Computed values

At the r2SCAN level, rhombohedral NaAg₂SbBr₆ in R3 shows a unit cell dimension a of 7.238 Å and a lattice constant c of 19.67 Å.
According to r2SCAN, tetragonal SmSF in P4/nmm has a N(E) within ~0.2 eV of EF of 0.789 states/eV per atom, a spin polarization near EF of 98.80 % and a largest local spin magnetic moment μ_spin of 5.128 μB.
According to MACE-MPA-0 (machine-learned potential), tetragonal ZrSe in P4/nmm has an atomic volume of 21.6 Å^3/atom.
According to TM, orthorhombic LuPtAl in Pnma has a N(E) within ~0.4 eV of EF of 0.458 states/eV per atom.
At the DSH level, Si incorporated on the N sublattice (Si_{N}) in monoclinic Rb₂TeN₂ in C2/c (on 1 of 12 sublattice sites) (remark: doubtful) shows a calculated widest band gap in the vicinity of the Fermi level of 2.100 eV.
According to MACE-MPA-0+D3(BJ) (machine-learned potential), monoclinic Cs₄Sb₂O₅ in Cm has an E_f of -1.69 eV/atom.
According to PBEsol, a neutral La interstitial in LaPtSb in P63mc (24-atom cell, from the pure elements) has a formation enthalpy of 2.22 eV.
At the HSE06 level, a neutral vanadium vacancy (Vac_{V}) (site 1 of 2) in rhombohedral HfV₃C₄ in R3̄m (supercell size: 32 atoms) shows a N(E) within ~0.4 eV of EF of 0.293 states/eV per atom.
According to HSE06, Y incorporated on the Th sublattice (Y_{Th}) in rhombohedral ThFeH₆ in R3̄m (on 1 of 4 sublattice sites) has a calculated widest band gap in the vicinity of the Fermi level of 1.429 eV, a calculated electronic gap between occupied and empty levels of 0.000 eV, a net magnetic moment of the simulation cell (spin only) of 1 μB and a largest local spin magnetic moment μ_spin of 0.494 μB.
At the HSE06 level, a (110) slab of tetragonal YScCu in I4mm (d_slab = 7.0 Å) shows a calculated electronic band gap of 0.00 eV.
At the PET-OMat-S (machine-learned potential) level, trigonal Co₅RuNi₆Cu₃ in P31m shows an incompressibility of 172 GPa.
At the HSE06 level, a slab cut parallel to the (101) plane of CaCu₄Zn₂ (roughly 8 angstroms thick, using the ordered phase's crystallographic axes, outermost copper atoms replaced by gold) (remark: doubtful) shows a N(E) within ~0.2 eV of EF of 0.294 states/eV per atom.
At the HISS level, a sheet of NbTe2 shows a calculated electronic gap between occupied and empty levels of 0.000 eV.
According to PBEsol, the (11-20) surface of HfTaCN in P3m1 (6.2 Å film) has a calculated electronic band gap of 0.00 eV.
According to MACE-MPA-0 (machine-learned potential), tetragonal La₃CoBi in I4/mcm (remark: doubtful) has a VRH shear modulus G of 17.06 GPa, a modulus of elasticity (Hill average) of 45.28 GPa, an elastic stiffness coefficient c11 of 55.96 GPa, an elastic stiffness coefficient c12 of 37.50 GPa, an elastic stiffness coefficient c13 of 37.51 GPa and an elastic stiffness coefficient c33 of 55.98 GPa.
According to r2SCAN, Si incorporated on the Ge sublattice (Si_{Ge}) in hexagonal TiNi₃Ge₂ in P6₃/mmc (on 1 of 12 sublattice sites) has a substitution energy of -0.60 eV.